DFT results

With r2SCAN+rVV10, we obtain for monoclinic Al2O3(100) on top of HfSe3(001) a separation work of 0.35 J m⁻², a minimum interfacial distance of 3.24 Å and an interface dipole of 0.24 eV.